| Crystal | Symmetry | Theory | Result |
|---|---|---|---|
| YTeCl | Pmmn | a calculation of effective masses (r2SCAN on HSE06+D3's structure, without spin-orbit coupling) | smallest principal effective mass of holes 0.23 m_e; largest principal effective mass of holes 7.37 m_e; VB1–VB2 splitting at the VBM 0.74 eV; minimum interband spacing to the next-higher band over near-edge electron states 0.00 eV; minimum VB1–VB2 splitting over states near the VBM 0.65 eV |
| Si₅H₃Cl | P3 | a calculation of effective masses (r2SCAN on HSE06+D3's structure, without spin-orbit coupling) | smallest principal effective mass of holes 0.49 m_e; largest principal effective mass of holes 31.35 m_e; VB1–VB2 splitting at the VBM 0.02 eV; minimum interband spacing to the next-higher band over near-edge electron states 0.79 eV; minimum VB1–VB2 splitting over states near the VBM 0.00 eV |
| alpha-TiNBr | Pmmn | r2SCAN+D4 | smallest principal effective mass of holes 0.21 m_e; VB1–VB2 splitting at the VBM 0.22 eV; average in-plane hole effective mass 0.27 m_e |
| SrCaO₂ | R3̄m | a calculation of effective masses (r2SCAN on HSE06's structure, without spin-orbit coupling) | smallest principal effective mass of holes 1.43 m_e; largest principal effective mass of holes 1.59 m_e; VB1–VB2 splitting at the VBM 0.02 eV; minimum interband spacing to the next-higher band over near-edge electron states 3.31 eV; minimum VB1–VB2 splitting over states near the VBM 0.00 eV; absolute CBM offset between spin channels 0.00 eV |
| ZrNBr | Pmmn | r2SCAN+D4 | smallest principal effective mass of holes 0.41 m_e; largest principal effective mass of holes 14.76 m_e; VB1–VB2 splitting at the VBM 0.50 eV; avg. intralayer electron eff. mass 0.35 m_e |
| LiScO₂ | I4₁/amd | a calculation of effective masses (r2SCAN on HSE06's structure, without spin-orbit coupling) | smallest principal effective mass of holes 1.20 m_e; largest principal effective mass of holes 3.70 m_e; VB1–VB2 splitting at the VBM 0.00 eV; minimum interband spacing to the next-higher band over near-edge electron states 0.83 eV; minimum VB1–VB2 splitting over states near the VBM 0.00 eV; absolute CBM offset between spin channels 0.00 eV |
| Ca3FeAs3 | Pnma | r2SCAN | smallest principal effective mass of holes 2.81 m_e; largest principal effective mass of holes 5.33 m_e; DOS effective mass m_d* for holes 5.51 m_e; VB1–VB2 splitting at the VBM 0.00 eV; minimum VB1–VB2 splitting over states near the VBM 0.00 eV; energy separation between the VBM and the opposite-spin valence band edge 0.00 eV |
| SnWO₄ | C2/c | a calculation of effective masses (r2SCAN on HSE06's structure, without spin-orbit coupling) | smallest principal effective mass of holes 0.602 m_e; largest principal effective mass of holes 2.946 m_e; VB1–VB2 splitting at the VBM 1.25 eV |